DFT results

amorphous Sc2O3, one Ne atom, at one cell's lowest site, centred 2.08 Å from the nearest atom of the undisturbed glass, closest contact Ne to O 2.56 Å, at rest by r2SCAN+rVV10 (remark: a learned potential made the glass; bonds of the glass change) => Bader charge of Ne -0.06 e, largest displacement of an atom of the glass 0.99 Å, strain energy of the glass 0.14 eV, strain energy that stays once the gas is removed 0.08 eV